## SiGe in Pm, -1% uniaxial strain along [001]
GGA-PBEsol results
lowest zone-center optical phonon frequency (negative if imaginary): 61.40 1/cm

## zincblende gallium(III) arsenide, -2% biaxial strain parallel to (001)
bond-order (force field) results
lowest zone-center optical phonon frequency (negative if imaginary): 311.2 1/cm